## FeAg5PdCu2 (Fmm2)
PBEsol+DMFT results
maximum dynamically screened moment of a d shell in the paramagnetic state: 2.731 μB
largest instantaneous d-shell magnetic moment: 2.827 μB

## Pt9AlSn2 (P4/mmm)
OFR2 results
D(E) averaged from about 0.4 eV below to about 0.4 eV above E_F: 0.413 states/eV per atom

## Ti3GeO8 (P-4m2)
PBEsol results
calculated widest gap in the density of states around E_F: 2.049 eV
calculated HOMO-LUMO gap: 2.049 eV

## K4InCl5 (I4/m)
PET-OMAD-S (machine-learned potential) results
polycrystalline shear modulus in the Voigt-Reuss-Hill approximation: 8.84 GPa
Young's modulus E in the Hill approximation: 22.97 GPa
elastic tensor component C11: 37.88 GPa
elastic tensor component C12: 11.72 GPa
elastic tensor component C13: 7.33 GPa
elastic tensor component C33: 43.15 GPa

## NbVB (I4/mmm), neutral N interstitial, 30-atom cell
vdW-DF3-opt1 results
D(E) averaged from about 0.4 eV below to about 0.4 eV above E_F: 0.414 states/eV per atom

## Al2B3P4As (R3m)
r2SCAN+D4 results
volume per atom: 15.3 Å^3/atom

## zincblende InAs, point defect Na_In, substituted fraction x = 1/16
PBEsol results
remark: doubtful: the moment doesn't fit the electron count, so bands are partly filled on this k-mesh
total spin moment per cell: 0.888 μB
highest spin moment of any atom: 0.085 μB

## In3PAs2 (Pm)
PBEsol+D3(BJ) results
calculated HOMO-LUMO gap: 0.022 eV

## ScInGa2N4 (C2/m), point defect Cd_Ga, substituted fraction x = 1/8
MACE-MPA-0+D3(BJ) (machine-learned potential) results
energy of substitution: 1.75 eV

## L12 VPd3, (111) facet, 6.6 Å thin film
HSE06 results
calculated band gap E_g: 0.00 eV

## V8N (P42/mnm), (100) surface, 17.2 Å film
r2SCAN results
surface energy: 2.93 J/m^2

## In9Ga3SbSe11 (P-62m), mid pair
HSE12 results
calculated widest gap in the density of states around E_F: 0.454 eV
calculated HOMO-LUMO gap: 0.454 eV

## InVO4-V, point defect Br_O (2-fold site), substituted fraction x = 1/16
HSE06 results
energy of substitution: 1.82 eV

## Rb2KTeH (P4/mmm), point defect V_Te⁰, 40-atom supercell
r2SCAN results
average displacement of first-nearest-neighbor atoms away from the defect site: 0.068 Å
largest host-atom relaxation distance: 0.157 Å

## Sn2BiSb3Te8 (Cm), point defect V_Sb⁰ (site 2 of 3), 42-atom supercell, referenced to the pure elements
LAK results
remark: doubtful: it includes the strain energy of another functional's geometry
ΔE_f: 0.20 eV

## alpha-Ti2O3, point defect Hf_Ti, substituted fraction x = 1/16
HSE06 results
D(E) averaged from about 0.4 eV below to about 0.4 eV above E_F: 0.188 states/eV per atom